Computed values

Within PBE0-D3(BJ)//ωB97X-D3(BJ), the gas-phase dissociative electron attachment e⁻ + Te(NH2)(NEt2) → Te(NEt2) + NH2⁻ (remark: not checked against measurements) is found to have a 0 K thermochemical limit for the reaction of 1.57 eV.
Within CCSD(T)//ωB97X-D3(BJ), the gas-phase dissociative electron attachment e⁻ + ZrCp(NH2)2 → Zr(NH2)2⁻ + Cp (remark: not checked against measurements) is found to have a 0 K thermochemical limit for the reaction of 4.07 eV.
Within B2GP-PLYP-D3(BJ)//ωB97X-D3(BJ), the gas-phase dissociative electron attachment e⁻ + PH(NEtMe)2 → PH(NEtMe) + NEtMe⁻ (remark: not checked against measurements) is found to have a 0 K thermochemical limit for the reaction of 2.23 eV.
Within CCSD(T)//ωB97X-D3(BJ), the gas-phase ion-pair formation e⁻ + MoO2(OiPr) → MoO(OiPr)⁺ + O⁻ + e⁻ (remark: not checked against measurements; some of this molecule's thresholds have a large triples correction) is found to have a 0 K thermochemical limit for the reaction of 12.60 eV.
Within B2GP-PLYP-D3(BJ)//ωB97X-D3(BJ), the gas-phase dissociative ionization e⁻ + Si(OMe)3(Me-amd) → Si(OMe)3 + Me-amd⁺ (rearranged) + 2 e⁻ (Me-amd: N,N'-dimethylacetamidinato) (remark: not checked against measurements) is found to have a 0 K thermochemical limit for the reaction of 12.59 eV.
the gas-phase dissociative ionization e⁻ + ScCl2(NEt2) → ScCl2 + NEt2⁺ (rearranged) + 2 e⁻ was studied in CCSD(T)//ωB97X-D3(BJ) (remark: not checked against measurements), where its 0 K thermochemical limit for the reaction equals 9.51 eV.
the gas-phase ion-pair formation e⁻ + Zr(OMe)3(OSiMe3) → Zr(OMe)3⁺ + OSiMe3⁻ + e⁻ was studied in ωB97M-V//ωB97X-D3(BJ) (remark: not checked against measurements), where its 0 K thermochemical limit for the reaction equals 8.66 eV.
Within CCSD(T)//ωB97X-D3(BJ), the gas-phase dissociative electron attachment e⁻ + GaMe(NHtBu) → GaMe + NHtBu⁻ (remark: not checked against measurements) is found to have a 0 K thermochemical limit for the reaction of 1.10 eV.